Simulation summary

Q: What does HSE06 give for N on Si's site in diamond cubic Si in Fd-3m (net spin 0 μB at charge +1 and 1 μB at charge 0) (remark: other motions may carry the capture; the carrier changes its orbital on the way; such barriers missed their lab check, and real ones can be far lower)?
A: The electron capture barrier from Marcus theory (initial charge state +1) is 0.06 eV.